Calculated properties

With transition-state theory on ωB97M-V//PBE0-D3(BJ), we obtain for the gas-phase reaction Te(OiPr)2 → Te(OH)(OiPr) + propene (remark: not checked against measurements) a lg(k∞/s⁻¹) at T = 200 °C of -12.6, a lg(k∞/s⁻¹) at T = 300 °C of -7.9 and a lg(k∞/s⁻¹) at T = 400 °C of -4.6.
With r2SCAN+rVV10, we obtain for the reaction Ru(chd)(CO)3 → Ru(chd)(CO)3* (between the inhibitors; Ru(chd)(CO)3 = tricarbonyl(1,3-cyclohexadiene)ruthenium) at a full inhibitor layer of 3-hexyne (bound by hexyne → C6H9* + ½ H2; 3.2 per nm²), less one molecule per cell, on bare Ru(0001) slab (1.57 nm² cell) (remark: not checked against measurements; other bonds change too; the inhibitors move aside, over an unknown barrier) a reaction energy to the adsorbed products, relative to the separated reactants of -2.70 eV.
Calculations on the reaction Al(CH3CH(CH3)O)* → Al* + CH3CH(CH3)O* on Al-terminated γ-TiAl(110) with RPBE//rev-vdW-DF2 (remark: this method puts whole depositions too far uphill) yield a reaction energy relative to isolated adsorbed species, without coadsorbate interactions of 0.68 eV.
With optB88-vdW//rev-vdW-DF2, we obtain for the reaction Rh(acac)(CO)2* + H* → Rh(CO)2* + Hacac* on Al/Rh-terminated RhAl(110) (Hacac: acetylacetone (enol), acac: acetylacetonate) (remark: this method puts whole depositions too far uphill) a reaction energy relative to isolated adsorbed species, without coadsorbate interactions of -0.15 eV.
With LDA on r2SCAN+rVV10 geometries, we obtain for the 180° (010) wall between ferroelectric domains of Pca21 orthorhombic ZrO₂ (with the tetragonal pattern reversed and the polar layers in register, which is locally Pbca, at +1% biaxial strain across the polar axis) (remark: not checked against measurements) an areal energy density of the domain wall of -13.4 mJ/m² and a barrier for the whole wall to move one step, with oxygen staying in its cation tetrahedron of 505.5 mJ/m².
With DFT (r2SCAN), we obtain for cleavage through a sheet of interstitial O in the (111) plane of Al (Fm-3m) (3.63 O per nm² or 1 per 4 primitive cells of the plane, neutral cell, cut between atomic planes 2.30 Å apart) an energy per unit area to pull the two half-crystals rigidly apart by 2.2 Å of 1.187 J/m^2 and an energy per unit area to pull the two halves far apart without relaxation of 1.328 J/m^2.
Calculations on the reaction Ni(tmeda)Cl2* → Ni(tmeda)Cl* + Cl* on Ni/Si-terminated NiSi(111) (tmeda: tetramethylethylenediamine) with harmonic transition-state theory on optB88-vdW//rev-vdW-DF2 (remark: the same calculation in rev-vdW-DF2 missed its lab check on barriers; it probably has a faster way to split; further bonds break past the saddle) yield a log10 of the forward rate constant in s⁻¹ at 200 °C of 11.5, a log10 of the forward rate constant in s⁻¹ at 300 °C of 11.7, a log10 of the forward rate constant in s⁻¹ at 400 °C of 11.8, a log10 of the reverse rate coefficient in s⁻¹ per surface site at 300 °C, for unit coverages of the reacting species of -4.2 and a log10 of the reaction probability per gas-surface collision at 300 °C of 0.0.
With HSE06 ΔSCF on r2SCAN+rVV10 geometries, we obtain for a surface N atom (bonded to 2 Al, and to C of the adsorbate; 0.1 Å above the adsorbate-free surface's top heavy atom) beside reacted CF2 (split into CF (on Al and N) and F (on Al)) on clean AlN(10-10) (coverage 1.08 per nm²) (remark: its lab check passed, but had no case like this; other products may be lower) a N 1s binding energy (referenced to the vacuum level of the adsorbate-free surface, calibrated to one measured line) of 402.64 eV and a XPS chemical shift of N 1s from the substrate component of 1.52 eV.
With r2SCAN+rVV10, we obtain for the reaction B2H6(g) → BH3* + BH3(g) (dissociative adsorption) at two neighbouring atoms of a step's edge (bare Si and bare Si) on H-covered Si(001)-(2×1) with unrebonded SB step edges, apart from the reacting sites (4.73 nm² cell) a new B-Si bond length in the product of 2.06 Å.
With r2SCAN with semicore states, we obtain for an O atom (bonded to 2 In and 2 Ga at 1.91 to 2.37 Å) in amorphous ternary oxide containing indium and gallium in a mole ratio of 3 to 1 (defect-free, quenched sample 3) (remark: such values missed their lab check; a learned potential made the glass) a ¹⁷O quadrupolar coupling constant C_Q of 3.28 MHz.
Calculations on the reaction N-SiH2I* + H → N-SiH2* + HI (ligand's removal by a hydrogen atom; following N-H* + SiH2I2 → N-SiH2I* + HI; the grafted Si is bonded to one NH of the surface) on β-Si3N4(0001) with 6.0 NH2 and 6.0 NH per nm² (1.50 nm² cell) with rev-vdW-DF2//r2SCAN+rVV10 (remark: not checked against measurements) yield an energy of the separated products relative to the separated reactants of 0.13 eV, a reaction energy ΔEr before product desorption, referenced to the separated reactants of -0.14 eV and a desorption energy of the gas-phase product of 0.27 eV.
Calculations on one B atom captured by the Os monovacancy in cubic AlOs (No. 221) (B next to 7 Os and 1 Al, one Al atom moved from its own site to a site of Os) with DFT (r2SCAN) yield a QTAIM atomic charge q(B) of -0.08 e and a B Bader volume of 8.1 Å^3.
Calculations on rock salt Al0.67Sc0.33N with Mg on 2.08% of the cation sites and O on 2.08% of the anion sites (stress-free, one quasi-random Al31Sc16MgN47O cell) with DFT-LDA (remark: not checked against measurements) yield an a of 4.181 Å.
With DFT (PBEsol), we obtain for anatase TiO2 with 3 Hf for Ti in 8 formula units (one quasi-random cell, stress-free, space group P2, the ideal anatase cell's axes a ≤ b, single domain at 0 K and fixed strain) (remark: the same calculation in r2SCAN+rVV10 missed its lab check; a very soft mode makes the permittivity uncertain along one axis; the cell is polar, so this may be a frozen ferroelectric's response) an average static permittivity ⟨εs⟩ of 127, a static κ along the a axis of 177, a static dielectric constant along b of 177 and a static k value in the c direction of 26.7.
Calculations on the CCCHCHCCO* fragmentation step giving CCHCHCC* + CO* on an Mo(111) slab with harmonic transition-state theory on RPBE//rev-vdW-DF2 (remark: the saddle has no imaginary mode on a rigid slab; a lower minimum than the products' lies just after the saddle) yield a log10 of the reverse rate coefficient in s⁻¹ per surface site at 300 °C, for unit coverages of the reacting species of 10.7.
With one-shot HSE06 on r2SCAN+rVV10 orbitals and geometries, we obtain for an isolated slab with 8 metal-atom layers built from bulk ferroelectric Pca21 HfO₂ in the (101) orientation (polar axis c, with 2 × (OH⁻ added on the positive face and H⁺ added on the negative face) per 36 Å² cell) (remark: this method missed its lab check; sensitive to the arrangement of H; the k-mesh can miss a band edge) an ionisation energy from the bulk band edge (polarisation's positive face) of 6.14 eV and an ionization energy from the bulk VBM at the negative polar surface of 6.14 eV.
Calculations on the electron-induced loss of a singly charged iodine cation from gas-phase GeFI₂ leaving neutral GeFI and 2 free electrons with PBE0-D3(BJ)//ωB97X-D3(BJ) (remark: not checked against measurements) yield a thermodynamic threshold (T = 0 K) of 11.37 eV.
With r2SCAN+rVV10, we obtain for perovskite SrTiO₃ with 1 Sr replaced by La and 1 Ti by Al in a supercell of 4 formula units (lowest arrangement found, (001) film at 0% biaxial strain, space group P1, pseudocubic axes a ≤ b) (remark: not checked against measurements; for one orientation of the dopants; omits the quantum motion that keeps real SrTiO3 non-polar; includes local shifts around the defects) a site-averaged Ti polar displacement δa of 0.002 Å, a mean polar displacement Δ_Ti along b of 0.008 Å and a site-averaged Ti polar displacement δc of 0.006 Å.
With rev-vdW-DF2, we obtain for an ordered monolayer of the phosphonic acid C12H27O3P (R-PO(OH)2 → RPO3* + H2, R = dodecyl) on unmodified cobalt (0001) (3.17 molecules per nm², 1 per cell) (remark: this kind of calculation missed its lab check) a monolayer height, measured from the uncoated surface's highest atom to the molecules' highest atom with H omitted of 11.5 Å.
Calculations on a Ga atom (bonded to 1 H at 1.83 Å and 4 N at 1.97 to 2.03 Å; bonded to the added H; 6.1 Å into the GaN from the interface at the Ga face (0001) of GaN) at interstitial H (charge -1; 5.5 Å into the GaN from the interface at the Ga face (0001) of GaN) in a stack of pseudomorphic Al₀.₂₅Ga₀.₇₅N/GaN(0001) with hybrid DFT (HSE06) (remark: one small model of the interface; the alloy is an ordered stand-in) yield a q_IAO(Ga) in the ground state of 0.83 e.
Calculations on a (213) slab of tetragonal Al₃Nb (No. 139) (outer planes as cut: Al/Nb/Al/Al at depths of 0.0/0.4/0.7/1.1 Å, axes: 3.8 × 3.8 × 8.6 Å) with RPBE//rev-vdW-DF2 (remark: not checked against measurements) yield an electron work function of 4.10 eV.
Calculations on gaseous GaMe(Me-amd) (name: (N,N'-dimethylacetamidinato)(methyl)gallium) with r2SCAN-D4//ωB97X-D3(BJ) (remark: not checked against measurements) yield a vertical IP of 6.42 eV, an adiabatic IE of 5.26 eV, a VEA of 0.23 eV, an adiabatic electron affinity (EA_a) of 0.76 eV and an anion vertical electron detachment energy (VEDE) of 1.21 eV.
Calculations on H in place of O at the 180° domain wall on (010) in polar orthorhombic (Pca21) HfO2 (with the tetragonal pattern reversed and the polar layers in register, which is locally Pbca, charge +1, defect at (0.25, 0.75, 0.25) of the non-polar parent's cell, 3-fold O site, one defect per 53 Å² of wall, wall moving with oxygen crossing the cation plane) with HSE06 on r2SCAN+rVV10 geometries (remark: not checked against measurements; uncorrected for its images' field, which can attract the wall) yield an activation energy for the domain wall to step through the defect (easier direction) of 0.883 eV, an Ea for the wall step through the defect, harder direction of 0.978 eV, an Ea for domain-wall motion past the defect (overall, easy direction) of 1.090 eV and an Ea for domain-wall motion past the defect (overall, hard direction) of 1.092 eV.
With r2SCAN+rVV10, we obtain for a Ruddlesden-Popper Sr₂TiO₄ supercell (4 f.u.) in which Ca replaces 1 of the Sr atoms (stress-free, space group Cm) (remark: not checked against measurements) an average bond length dav of Sr of 2.652 Å, a length of the shortest bond to any strontium atom of 2.416 Å, an effective number of neighbours coordinating strontium of 8.6, a largest deviation of Sr from its ideal lattice site of 0.06 Å, an average bond length dav of Ca of 2.559 Å and a length of the shortest bond to any calcium atom of 2.379 Å.